DFT results

* amorphous In-Ga-Zn oxide (In:Ga:Zn = 2:3:1), O atom (bonded to 3 In and 1 Zn; 2.74 Å from the defect) at an O vacancy holding one H (charge +1; as H on metal; the missing O was bonded to 1 In, 1 Ga and 2 Zn; nearest metals Zn at 1.9 Å, Zn at 2.0 Å, Ga at 2.1 Å, In at 2.4 Å and In at 3.3 Å): DFT (r2SCAN) (remark: not checked against measurements; a learned potential made the glass; without the cell's charged background, about 0.2 eV higher per unit of positive charge; with the core hole its sign may differ) initial-state O 1s binding energy relative to the average for oxygen in the defect-free film -0.04 eV, defect-induced initial-state shift in the O 1s binding energy of the same atom 0.12 eV
* N on Si's site near the interface of pseudomorphic Si0.75Ge0.25 on Si(001), 7.9 Å into the Si0.75Ge0.25 from interface 1, at a site bonded to 1 Ge + 3 Si: DFT (r2SCAN) (remark: one site in one model; the same calculation in HSE06 missed its lab check) effective correlation energy U_eff at charge state 0 0.46 eV